Calculated properties

## Cr5B3(110) surface in #140, no spin
r2SCAN meta-GGA results
surface energy: 3.9 J/m²

## BiGaO3 in P31, (10-11) surface
r2SCAN meta-GGA results
surface energy: 1.1 J/m²

## Ir3B(11-23) surface in #167
r2SCAN meta-GGA results
surface energy: 1.9 J/m²

## lanthanum sesquioxide(10-14) surface in #167
r2SCAN meta-GGA results
surface energy: 0.9 J/m²

## CsLi2As in I41/amd, (101) surface
r2SCAN meta-GGA results
remark: perhaps lowered by a distortion
surface energy: 0.3 J/m²

## manganese gallium nitride(131) surface in #63
r2SCAN meta-GGA results
surface energy: 1.3 J/m²

## Rh2Te6O15 in R-3, (02-21) surface
r²SCAN+rVV10 results
surface energy: 0.8 J/m²

## cubic BaCl2 in Fm-3m, (331) surface
r²SCAN+rVV10 results
surface energy: 0.4 J/m²

## CsMgCl3·6H2O(100) surface in #15
r2SCAN meta-GGA results
surface energy: 0.2 J/m²

## CsTi2BiTe in I4mm, (110) surface
r2SCAN meta-GGA results
surface energy: 0.5 J/m²

## Mn3SiB(100) surface in #221
r2SCAN meta-GGA results
surface energy: 1.2 J/m²

## Pd8AuAl2(40-3) surface in #12
r2SCAN meta-GGA results
surface energy: 1.6 J/m²

## Cd3InCr8AsSe3S12(110) surface in #6
r2SCAN meta-GGA results
remark: may be polar
surface energy: 0.7 J/m²

## ErNi4B(0001) surface in #191, no spin
r2SCAN meta-GGA results
surface energy: 2.1 J/m²

## Cs4(OCN)Cl3(312) surface in #107
r2SCAN meta-GGA results
surface energy: 0.1 J/m²

## Bi2Tc2O7(010) surface in #46
r2SCAN meta-GGA results
surface energy: 1.2 J/m²

## La2FeMoO6(010) surface in #14
r2SCAN meta-GGA results
surface energy: 1.2 J/m²

## cubic pyrochlore bismuth pyrotitanate(110) surface
r2SCAN meta-GGA results
remark: perhaps lowered by a distortion
surface energy: 0.8 J/m²

## Sc3SiB4 in P-6m2, (11-22) surface
r2SCAN meta-GGA results
surface energy: 2.1 J/m²

## As2Se2S(20-1) surface in #12
r²SCAN+rVV10 results
surface energy: 0.3 J/m²

## B6Se(11-23) surface in #166
r2SCAN meta-GGA results
surface energy: 1.8 J/m²

## Ca2TiTcO6 in P21/c, (001) surface
r2SCAN meta-GGA results
remark: may be polar
surface energy: 1.4 J/m²

## Fr3(TeO3)At(0001) surface in #143
r2SCAN meta-GGA results
remark: may be polar
surface energy: 0.3 J/m²

## Li3BaCuTe3(100) surface in #25
r²SCAN+rVV10 results
surface energy: 0.5 J/m²

## Y3TiPd4Sb4 in P-43m, (100) surface
r2SCAN meta-GGA results
surface energy: 1.0 J/m²

## Sc2CoSi2(20-1) surface in #12
r2SCAN meta-GGA results
surface energy: 1.3 J/m²

## HfOSe(111) surface in #198
r²SCAN+rVV10 results
surface energy: 1.0 J/m²

## CsEuMgF6 in Imma, (013) surface
r²SCAN+rVV10 results
remark: may be polar
surface energy: 0.6 J/m²

## Ba2Sb2Te5(10-1) surface in #14
r2SCAN meta-GGA results
surface energy: 0.2 J/m²

## CuCr4VS8(11-20) surface in #156
r2SCAN meta-GGA results
surface energy: 1.0 J/m²

## NiAs-type RhBi(21-31) surface in #194
r2SCAN meta-GGA results
surface energy: 0.9 J/m²

## SrGdMnFeO6 in P21, (112) surface
r²SCAN+U results
remark: may be polar
surface energy: 1.4 J/m²